According to r²SCAN, Nb4Ni5Si3 (P21/m) has a formation energy of -0.6 eV per atom.